compound; symmetry; system; theory; remark; result
InGaZnO4; P2/m, No. 10; (Si_Ga + N_O) complex, Ga and Zn ordered in rows, charge +2, C1 symmetry; DFT-r2SCAN; -; "mean Si–O distance (defect Si to 2 O neighbours) 1.655 Å; N–O bond length at the defect 1.595 Å; total spin moment m_spin 0 μ_B"
low quartz (SiO2); -; point defect Si_i, charge +4, C1 symmetry; DFT-r2SCAN; further local modes may be missing; "mean Si–O distance (defect Si to 2 O neighbours) 1.575 Å; total spin moment m_spin 0 μ_B"
monoclinic HfO2; -; (Si_Hf + C_O) complex, charge -2, at a 4-fold site of O, C1 symmetry; HSE06 at r2SCAN's lattice; -; "mean Si–O distance (defect Si to 2 O neighbours) 1.680 Å; C–Si bond length at the defect 1.838 Å"